Computed values

compound, symmetry, method, result, experimental value
Rb₂MnCl₅, Cmc2₁, r²SCAN+U+rVV10, calculated least direct gap 0.66 eV, -
PI₃, P6₃, HSE06+D3, calculated least direct gap 2.71 eV; density 4.59 g/cm³; energy above competing phases 14 meV/atom, "density = 4.18 g/cm³ (hexagonal, X-ray density)"
AgTaWO₆, R3, HSE06, calculated least direct gap 3.21 eV, -
Rb₂K₄S₃, Ama2, HSE06, calculated least direct gap 2.98 eV, -
La(CN₂)F, Cmcm, HSE06, calculated least direct gap 3.95 eV, -
CsTl₄F₅, R3̄m, HSE06, calculated least direct gap 3.49 eV, -
ZrICl₂, Amm2, HSE06, calculated least direct gap 1.09 eV, -
orthorhombic CaHfO₃, -, HSE06, calculated least direct gap 6.15 eV, -
BaAg₂S₂, P3̄m1, HSE06, calculated least direct gap 1.96 eV; density 5.72 g/cm³; energy above competing phases 25 meV/atom, -
Li₂GaAlO₄, Pmn2₁, HSE06, calculated least direct gap 5.74 eV, -
Na2PtO2, Immm, r2SCAN, calculated least direct gap 2.30 eV, -
NaLi(BF₄)₂, R32, HSE06, calculated least direct gap 9.96 eV; density 2.47 g/cm³; energy above competing phases 50 meV/atom, -